Simulation summary

When La₅Si₂As (I4/mcm, #140) is calculated with r2SCAN, the magnetization M is 0.23 μB/atom.

We ran r2SCAN+U on KMn₈O₁₆ (P1̄, #2) and found that its magnetization M is 0.52 μB/atom.

We ran r2SCAN on Ra₄YIr₃O₁₂ (R3̄m, #166) and found that its magnetization M is 0.00 μB/atom.

When Pb₂CdOsO₆ (P2₁/c, #14) is calculated with r2SCAN, the magnetization M is 0.20 μB/atom.

We ran r2SCAN on Cs(BF4)2 (C2/m) and found that its magnetization M is 0.09 μB/atom.

When Mn₃CoP₄ (Pm, #6) is calculated with r2SCAN, the magnetization M is 0.00 μB/atom.

When Y₆NiRu (Pmc2₁, #26) is calculated with r2SCAN, the magnetization M is 0.03 μB/atom.

We ran r2SCAN on Co₂Ta₁₁Se₈ (Pnnm, #58) and found that its magnetization M is 0.00 μB/atom.

When V4AuAl3 (Immm) is calculated with r2SCAN, the magnetization M is 0.00 μB/atom.

When Rb₂NpF₆ (P3̄1m, #162) is calculated with r2SCAN+U, the magnetization M is 0.33 μB/atom.

We ran r2SCAN+U on Sr₃CuTa₂O₉ (C2/m, #12) and found that its magnetization M is 0.00 μB/atom.

When CaMnOSe (Cmc2₁, #36) is calculated with r2SCAN, the magnetization M is 0.00 μB/atom.

When Ti₂PdCu (P4/mmm, #123) is calculated with r2SCAN, the magnetization M is 0.00 μB/atom.

We ran r2SCAN+rVV10 on Pd₃V₄Te₁₆ (C2/m, #12) and found that its magnetization M is 0.01 μB/atom.

We ran r2SCAN on Ce₂PdS₄ (Fdd2, #43) and found that its magnetization M is 0.00 μB/atom.

We ran r2SCAN+U on Mn₂Mo₃O₈ (P6₃mc, #186) and found that its magnetization M is 0.00 μB/atom.